Calculated properties

Q: What does HISS+SOC give for cubic RuPd₃ (space group #221)?
A: The computed band gap is 0.0 eV.

Task: estimate the DD-r2SCANH result for Sr2Ca2SbBiO (space group I4mm) (-1% uniaxial strain along [001]).
Answer: computed band gap 1.8 eV

Q: What does HSE give for RhPdCuAl (space group F-43m) (at 12 GPa)?
A: The computed band gap is 0.0 eV.

Q: What does r²SCAN give for ZrAgIn (space group F-43m) (remark: doubtful: the gap is so narrow that the bands may be crossed or inverted)?
A: The computed band gap is 0.1 eV.

Task: estimate the PBEsol+SOC result for cubic YZrInGa (space group #216).
Answer: computed band gap 0.0 eV

Q: What does r²SCAN give for InGa5As3Sb3 (space group P3m1) (+2.4% biaxial strain in the (0001) plane)?
A: The computed band gap is 0.0 eV.

Q: What does HSE give for C40 chromium disilicide (-1.5% (0001) biaxial strain, out-of-plane dimension fixed)?
A: The computed band gap is 1.4 eV.
In experiments on unstrained CrSi2 (C40 hexagonal, P6222), the band gap is 0.35 eV (indirect).

Task: estimate the DFT-LDA result for NbRhSn (space group F-43m).
Answer: computed band gap 0.7 eV

Q: What does SCAN+rVV10 give for rhombohedral TiSiC₂ (space group #160) (+2% (0001) biaxial strain, out-of-plane dimension fixed)?
A: The computed band gap is 1.3 eV.

Q: What does BEEF-vdW give for rhombohedral SrCO₃ (strontium carbonate) (space group #160)?
A: The computed band gap is 4.6 eV.

Q: What does AM05 give for WCo2Ni (space group P4/mmm)?
A: The computed band gap is 0.0 eV.

Task: estimate the HISS result for Ga3NAs2 (space group Pmm2).
Answer: computed band gap 0.0 eV

Q: What does vdW-DF3-opt1 give for MgPt2Al (space group I4/mmm) (on the lattice of MgPt2In)?
A: The computed band gap is 0.0 eV.

Task: estimate the GGA-PBEsol result for monoclinic ordered GeS₀.₂Se₀.₂Te₀.₆ (space group #8) (-2% isotropic strain within the (001) plane) (remark: doubtful: the gap is so narrow that the bands may be crossed or inverted).
Answer: computed band gap 0.1 eV

Task: estimate the GW (G₀W₀@r2SCAN) result for Ag2In2TeSe3 (space group C2).
Answer: computed band gap 0.8 eV

Q: What does PBEsol+D3(BJ) give for KSrBi (space group P4/nmm)?
A: The computed band gap is 0.6 eV.